DFT results

β-Si3N4(0001) with 6.0 NH2 and 6.0 NH per nm², N atom (in Cl5H5HfN3Si2; bonded to H, Si and Hf) of the adsorbed product of the step Hf-N-H* + Si2Cl6 → Hf-N-Si(SiCl3)Cl2* + HCl (earlier: HfCl4 binds at N-H and loses Cl as HCl, then NH3 replaces the grafted group's Cl with NH2, releasing HCl (three times); SiCl3 = trichlorosilyl), coverage 0.67 per nm²; r²SCAN on r²SCAN+rVV10 geometries (remark: the product may have lower forms); Bader atomic charge q(N) in the electronic ground state -1.74 e; Bader atomic charge q(N) in the core-hole final state, hole charge counted -1.44 e; gain in QTAIM electron population of the adsorbate due to the core hole (exaggerates the charge transfer) 0.19